Simulation summary

* ordered Hf0.5Zr0.5O2 (Pc, No. 7), Al-La pair (Al_Hf–La_Zr), polar orthorhombic phase, Hf and Zr in alternate (001) planes, charge -1, spin 1/2, about C1 symmetry, nucleus: Zr with 7 O at 2.06 to 2.28 Å, 2.14 Å from the atom with the most spin: PBEsol on HSE06 geometries (remark: this charge is never the stable one; the isotropic part lacks core polarization) ⁹¹Zr anisotropic hyperfine coupling constant b (A∥ = a + 2b) -0.40 MHz
* w-aluminium nitride, Si-N pair (Si_Al–N_i), charge -1, spin 1/2, about C1 symmetry, nucleus: Al with 5 N at 1.92 to 2.08 Å, 2.94 Å from the atom with the most spin: PBEsol on HSE06 geometries (remark: this charge is never the stable one) e²qQ/h of ²⁷Al -1.87 MHz, atomic spin population (Voronoi partitioning) 0.012 electrons
* Al-site In near the a-Al2O3/a-InGa3Zn2O8 interface, 2.3 Å from interface 2 in a-Al2O3, coordinated by 4 O: HISS (remark: one site in one model; a metastable level in HSE06; involves a charge at which the stack's own anions bond to each other; the same calculation in HSE06 missed its lab check) +2/+1 trap level above the valence band edge of amorphous InGa3Zn2O8 1.87 eV
* SiO2 on 4H-SiC(11-20), C atom (bonded to 4 Si at 1.85 to 1.94 Å; 3.1 Å from the defect's centre; 3.8 Å into the 4H-SiC from the interface) at a C vacancy (charge +2; 6.9 Å into the 4H-SiC from the interface) in a stack: PBEsol ΔSCF on HSE06 geometries (remark: atoms' shifts narrowly missed their lab check; one small model of the interface) C 1s core-level shift relative to the mean binding energy inside defect-free 4H-SiC 0.93 eV, C 1s initial-state shift with respect to the average binding energy in the interior of the 4H-SiC without the defect 1.12 eV, C 1s CLS, final-state part (ref. mean line inside defect-free 4H-SiC) -0.19 eV
* bare Ru(0001) substrate, ordered monolayer of the phosphonic acid C6H6F9O3P (R-PO(OH)2 → RPO3H* + ½ H2, R = 1H,1H,2H,2H-perfluorohexyl), 2.65 molecules/nm², 1 per cell: rev-vdW-DF2 (remark: this kind of calculation missed its lab check; such changes were mostly too negative) work function shift ΔΦ on coating -1.39 eV
* single arsenic vacancy near the interface of fully strained Al0.25Ga0.75As on (001)-oriented GaAs, 2.1 Å deep in Al0.25Ga0.75As from interface 1, site coordinated by 1 Al and 3 Ga: TASK (remark: one site in one model; a metastable level in HSE06; not converged with the cell's size; the same calculation in HSE06 missed its lab check) (0/-1) charge transition level above the VBM of GaAs 0.56 eV, (-1/-2) charge transition level above the VBM of GaAs 1.10 eV, (-2/-3) charge transition level above the VBM of GaAs 1.05 eV
* AlH3(N(CH3)3) adsorbed on Al-terminated θ-CuAl2(001) precovered with 1.1 iPr-amd per nm², 1.83 nm² cell, iPr-amd: N,N'-diisopropylacetamidinate: rev-vdW-DF2 (remark: this method missed its lab check on clean surfaces; the clean surface's cell may differ in width) adsorption energy difference from the bare surface (positive if weaker) 0.31 eV
* amorphous InZnO_x (In/Zn = 1/5), Zn atom (bonded to 4 O at 1.93 to 2.11 Å), sample 5, generated by quenching, no defect introduced: HSE06 on r2SCAN geometries (remark: such values missed their lab check; a learned potential made the glass) ⁶⁷Zn C_Q 22.0 MHz
* GaAs (F-43m) with Tl on 3.12% of the Ga sites (6.9×10²⁰ cm⁻³), periodic array of neutral dopants, at the undoped r2SCAN lattice, site symmetry -43m: r2SCAN (remark: not checked against measurements) avg. NN bond length at the Tl atom 2.626 Å, displacement Δr of Tl relative to the host lattice site 0.00 Å, mean nearest-neighbour distance at the substitution site in the pristine host 2.454 Å
* the reaction AlH(CH3)2I* + Cu* → Al(CH3)2I* + CuH* on Al/Cu-terminated η2-CuAl(001) (axes b < c < a): RPBE//rev-vdW-DF2 (remark: this method puts whole depositions too far uphill) ΔE of reaction with adsorbates at infinite separation -0.39 eV
* adsorbed antimony cluster of 2 atoms on single-layer MoSe2, energetically preferred 3D or upright adsorption geometry: r2SCAN+rVV10 minimum intra-cluster Sb-Sb bond length 2.49 Å, shortest bond length to surface Se 3.63 Å, cluster net charge from Bader analysis 0.03 e, μ_spin(cluster), Hirshfeld 0.0 μ_B, adhesion energy from a single-point free-cluster reference at the supported geometry (positive if bound) 0.29 eV
* CH3C(CH2)CH3 on the Al-terminated (110) surface of D0₂₃ ZrAl3: RPBE//rev-vdW-DF2 (remark: the same calculation in rev-vdW-DF2 missed its lab check) binding energy to the surface (negative if bound) -0.07 eV, reaction energy of formation from gaseous CH4 and gaseous H2 3.61 eV
* amorphous indium gallium zinc oxide with an atomic ratio of In:Ga:Zn = 10:1:1, O atom (bonded to 3 In and 1 Ga; 3.45 Å from the defect) at an O vacancy with one H 2.1 Å away (charge -1; as H on metal; the missing O was bonded to 3 In and 1 Zn; the metals nearest to the vacant site are In at 1.6 Å, In at 1.8 Å, Zn at 2.4 Å, In at 2.8 Å and In at 3.5 Å): HSE06 on r2SCAN geometries (remark: such values missed their lab check; a learned potential made the glass; it may ionize in a larger cell; metals trap two of the electrons, and in HSE06 such forms are almost never as stable as charge +1) electric quadrupole coupling constant C_Q of the O-17 nucleus 2.95 MHz
* RuAl (Pm-3m), Be migration by the vacancy mechanism, on Ru's site, paired with a vacancy of Ru: r2SCAN QTAIM charge of Be in the ground-state configuration 0.64 e, magnetic moment of Be in the lowest-energy state 0 μ_B, relaxation volume in the lowest-energy state -2.6 Å^3, nearest beryllium-aluminum separation in the lowest-energy state 2.56 Å, nearest beryllium-ruthenium separation in the lowest-energy state 2.69 Å
* product complex of the gas-phase protolysis Ni(CH2CHCH2)Cp + CH3C(O)OH → Ni(CH3C(O)O)Cp + CH3CHCH2, in the singlet electronic state: r2SCAN-D4//ωB97X-D3(BJ) (remark: not checked against measurements) 298 K enthalpy referenced to the isolated reactants -55.1 kJ/mol
* reaction Ni(iPr-amd)2* → Ni(CH3CH(CH2)NC(CH3)NCH(CH3)CH3)(iPr-amd)* + H* on Al/Ni-terminated NiAl(110) precovered with 2.4 CH3 per nm², 1.64 nm² cell, iPr-amd: N,N'-diisopropylacetamidinate: optB88-vdW//rev-vdW-DF2 (remark: the same calculation in rev-vdW-DF2 missed its lab check on clean surfaces' barriers; DFT didn't follow the whole path) Ea from the adsorbed reactant 1.11 eV
* amorphous HfAl2O5, one Kr atom, at one cell's lowest site, centred 0.64 Å from the nearest atom of the undisturbed glass, closest contact Kr to Al 2.62 Å: r2SCAN on r2SCAN+rVV10 geometries (remark: not checked against measurements; a learned potential made the glass; bonds of the glass change) insertion energy (from the gas phase, negative when bound) 2.12 eV
* vacant O site near the boundary between HfO2/SiO2 and a Si0.5Ge0.5(001) layer constrained to the in-plane Si lattice constant, 1.1 Å into the amorphous SiO2 from interface 1, the upper (001) face of Si0.5Ge0.5 against SiO2, total charge 0, reaction: Si-Si + H2O → Si-OH + H-Si: r2SCAN+rVV10 + transition-state theory with a kT/h prefactor (remark: one path at one site in one model; may include a change elsewhere in the stack; not checked against measurements) common logarithm of the forward rate coefficient in s⁻¹, with zero-point correction, at 125 °C 7.1, common logarithm of the forward rate coefficient in s⁻¹, with zero-point correction, at 400 °C 9.7, decadic logarithm of the ZPVE-corrected rate constant of the reverse reaction in s⁻¹ at 125 °C -21.1, decadic logarithm of the ZPVE-corrected rate constant of the reverse reaction in s⁻¹ at 400 °C -6.9
* amorphous InZnO_x (In/Zn = 2/1), In atom (bonded to 5 O; 3.55 Å from the defect) at an O vacancy holding one H (charge -1; as H on metal; the missing O was bonded to 3 In; nearest metals In at 1.8 Å, In at 2.1 Å, In at 2.7 Å, In at 3.5 Å and In at 3.6 Å): HSE06 on r2SCAN geometries (remark: such values missed their lab check, which had only other elements; a learned potential made the glass; it may ionize in a larger cell; metals trap two of the electrons, and in HSE06 such forms are almost never as stable as charge +1) ¹¹⁵In quadrupolar coupling constant C_Q -171 MHz
* diamond-cubic germanium (Fd-3m, No. 227), substitutional Y impurity (Y_Ge), q = -1, Y displaced from the lattice site after relaxation: HSE06 (partly with r2SCAN force constants) + T-matrix (remark: not checked against measurements; from a small supercell, whose images affect the defect strongly; rough, as an atom is too loosely held to be harmonic) ν_res, lowest resonant scattering frequency of phonons, sharp or broad, from phase shifts 1.1 THz
* Ti-N scission by H3PO4 at an oxidized Ti nitride surface (aqueous, cluster model TiF3-NHTi(OH)3), 1 M etchant, 3 more waters treated explicitly, bond from the metal to the incoming group forms first: LC-ωPBE-D3(BJ)/SMD//B3LYP-D4 (remark: this method missed its lab check; no saddle was found, so a constrained structure stands in for it; includes the metal's uptake of water; the metal may hold too few waters; forms with a further bridge, which can be much lower, were left out) Gibbs free energy change ΔG on going from the separated reactants to the second TS (Ti–N scission) at 25 °C -68.6 kJ/mol
* c-diindium trioxide, N-Ti pair (N_O–Ti_In), lowest formation energy configuration for each q: DD-r2SCAN (remark: the supercell may bias an open shell's anisotropy; not checked against measurements) lowest eigenvalue of the elastic dipole tensor in charge state +3, with the Fermi level at the VBM (positive for lattice expansion) 0.8 eV, middle eigenvalue of the elastic dipole tensor, charge state +3, EF at the valence band maximum (positive for lattice expansion) 3.3 eV, largest principal value of the elastic dipole tensor in charge state +3 with the Fermi level at the VBM (positive for lattice expansion) 7.3 eV
* amorphous indium gallium zinc oxide with an atomic ratio of In:Ga:Zn = 1:1:2, In atom (bonded to 6 O; 3.61 Å from the defect) at an O vacancy holding one H (charge -1; as H on metal; the missing O was bonded to 1 In, 1 Ga and 2 Zn; nearest metals In at 1.6 Å, Ga at 1.6 Å, Zn at 2.5 Å, Ga at 2.9 Å and Zn at 2.9 Å): LAK on r2SCAN geometries (remark: such values missed their lab check, which had only other elements; a learned potential made the glass; metals trap two of the electrons, and in HSE06 such forms are almost never as stable as charge +1) ¹¹⁵In quadrupolar coupling constant C_Q -160 MHz
* α-cristobalite SiO2(101) surface with a coverage of 4.9 Cl/nm², etch step (*O)SiCl3 + HCl(g) → *OH + SiCl4(g) (HCl breaking the last Si-O back bond; once the site has reacted with 2 HCl), supercell cross-section 1.63 nm²: RPBE//r2SCAN+rVV10 (remark: r2SCAN+rVV10 missed its lab check on barriers) activation energy from the adsorbed state 2.01 eV, ΔETS vs. isolated reactants 2.06 eV, reverse activation barrier with respect to the adsorbed final state 2.18 eV, largest forward energy span between any two states of the reaction profile, including desorption 2.06 eV